{"compound": "NiVO₄", "space_group": "#13", "method": "PBEsol", "formation energy [eV/atom]": -1.68}
{"compound": "CoNi₂Pt₃Al₆", "space_group": "#6", "method": "MACE-MPA-0 (machine-learned potential)", "formation energy [eV/atom]": -0.78}